In<sub>3</sub>GaAs<sub>3</sub>Bi [Cm] by PET-MAD-S 1.6+D3(BJ) (machine-learned potential) => min. optical phonon freq. at Γ (imag. as negative) 31.61 cm^-1
BiSb<sub>5</sub>Te<sub>9</sub> [P3m1] by rVV10 => min. optical phonon freq. at Γ (imag. as negative) 16.04 cm^-1
BeCu<sub>3</sub>Te<sub>4</sub> [P-43m] by N12 => min. optical phonon freq. at Γ (imag. as negative) 60.60 cm^-1
ordered Sc<sub>4.5</sub>Al<sub>1.5</sub>N [P-3m1] by MACE-MPA-0 (machine-learned potential) => min. optical phonon freq. at Γ (imag. as negative) 104.3 cm^-1
TiSnTaS<sub>6</sub> [R3] by rVV10 => min. optical phonon freq. at Γ (imag. as negative) 53.40 cm^-1
CoPdSi<sub>4</sub> [P4/mmm] by GGA-PBEsol => min. optical phonon freq. at Γ (imag. as negative) 145.8 cm^-1
HfTaSe<sub>4</sub> [P-3m1] by rVV10 => min. optical phonon freq. at Γ (imag. as negative) 15.96 cm^-1
Mg<sub>2</sub>Si<sub>3</sub> [Pnnm] by PET-OMAD-S (machine-learned potential) => min. optical phonon freq. at Γ (imag. as negative) -140.0 cm^-1
Hf<sub>4</sub>MoSi<sub>3</sub> [I4/mcm] by SevenNet-l3i5 (machine-learned potential) => min. optical phonon freq. at Γ (imag. as negative) 70.44 cm^-1
Rh4AuPb3 [P4/mmm] by PET-OMat-S (machine-learned potential) => min. optical phonon freq. at Γ (imag. as negative) 67.81 cm^-1
MnPtPdNi<sub>5</sub> [P4/mmm] by PET-OMat-S (machine-learned potential) => min. optical phonon freq. at Γ (imag. as negative) 112.0 cm^-1
ZrCoNiCu [Pmmm] by HSE06 hybrid DFT => min. optical phonon freq. at Γ (imag. as negative) 145.1 cm^-1
TaMo2 [Fd-3m] by HSE06 hybrid DFT => min. optical phonon freq. at Γ (imag. as negative) 111.8 cm^-1
W<sub>3</sub>C<sub>2</sub> [Cmcm] by SevenNet-0 (machine-learned potential) => min. optical phonon freq. at Γ (imag. as negative) 31.25 cm^-1
FeCo<sub>4</sub>Si [C2/m] by MACE-MPA-0 (machine-learned potential) => min. optical phonon freq. at Γ (imag. as negative) 78.19 cm^-1
C12H4N4S3 [Pna21] by rVV10 (remark: doubtful: the cell isn't fully relaxed) => min. optical phonon freq. at Γ (imag. as negative) 23.59 cm^-1
C<sub>2</sub>H<sub>10</sub>N<sub>2</sub>OTe<sub>3</sub>W [P2<sub>1</sub>/c] by rVV10 => min. optical phonon freq. at Γ (imag. as negative) 27.05 cm^-1
Pd<sub>4</sub>Au<sub>5</sub> [I4/mmm] by EAM (force field) => min. optical phonon freq. at Γ (imag. as negative) 77.37 cm^-1
Ba<sub>2</sub>CuInO<sub>3</sub>S [P4/nmm] by MACE-MPA-0 (machine-learned potential) => min. optical phonon freq. at Γ (imag. as negative) -39.28 cm^-1
Li<sub>2</sub>NbVSe<sub>4</sub> [P-6m2] by GGA-PBEsol => min. optical phonon freq. at Γ (imag. as negative) 49.65 cm^-1
BaCa2Sn [Cmcm] by MACE-MPA-0 (machine-learned potential) (remark: doubtful: it relaxed to a cell whose proportions differ from the given one's by over 8%) => min. optical phonon freq. at Γ (imag. as negative) 44.61 cm^-1
tetragonal Cu₂InMnSe₄ [I4̄2m, tetragonal] by MACE-MPA-0 (machine-learned potential) => min. optical phonon freq. at Γ (imag. as negative) 59.59 cm^-1
ordered MnAl<sub>1.5</sub>Ga<sub>1.5</sub> [Cmm2] by PET-OMat-S (machine-learned potential) => min. optical phonon freq. at Γ (imag. as negative) 96.00 cm^-1
PbFe<sub>2</sub>Cl<sub>6</sub> [P-31m] by GGA-PBEsol => min. optical phonon freq. at Γ (imag. as negative) 37.03 cm^-1
Ta<sub>2</sub>Pt [I4/mcm] by EAM (force field) => min. optical phonon freq. at Γ (imag. as negative) 51.59 cm^-1
V<sub>2</sub>CrCu [P4/mmm] by GGA-PBEsol => min. optical phonon freq. at Γ (imag. as negative) 140.9 cm^-1
Mg<sub>2</sub>Zn<sub>3</sub>SSe<sub>4</sub> [R3m] by MACE-MPA-0 (machine-learned potential) => min. optical phonon freq. at Γ (imag. as negative) 31.90 cm^-1
In5N2As3 [R3m] by PET-OMat-S (machine-learned potential) => min. optical phonon freq. at Γ (imag. as negative) 29.66 cm^-1
C<sub>22</sub>H<sub>8</sub>S<sub>6</sub> [P-1] by r2SCAN+D3(BJ) => min. optical phonon freq. at Γ (imag. as negative) 25.42 cm^-1
Sr2ZrBiO6 [P21/c] by MACE-MPA-0 (machine-learned potential) => min. optical phonon freq. at Γ (imag. as negative) 57.66 cm^-1
RhAgPtNiAl<sub>4</sub> [Pmmm] by PET-OMat-S (machine-learned potential) => min. optical phonon freq. at Γ (imag. as negative) 43.20 cm^-1
Pt<sub>5</sub>Al<sub>6</sub> [Immm] by MACE-MPA-0 (machine-learned potential) => min. optical phonon freq. at Γ (imag. as negative) 25.70 cm^-1